Computed values

Ru (space group P63/mmc), randomly placed P atoms on Ru sites, 6.2 per 100 lattice sites | DFT-PBEsol | typical P–P NN distance: 3.71 Å | typical interatomic distance from phosphorus to the closest ruthenium atom: 2.50 Å | typical Ru–Ru NN distance: 2.60 Å
unsupported 2-cation-layer (111) slab cleaved from ferroelectric o-HfO<sub>2</sub> (Pca21), 4 adsorbed H<sub>2</sub>O per face in a 45 Å² cell, negative face given 1 H⁺ taken from the positive face, polar direction c | one-shot HSE06 on r2SCAN+rVV10 orbitals and geometries (remark: not checked against measurements; some molecules are loosely bound and turn easily; sensitive to the arrangement of H; the k-mesh can miss a band edge) | ionisation energy E<sub>I</sub> on the P+ side: 6.96 eV | VBM depth below the vacuum level of the negative polar face: 5.94 eV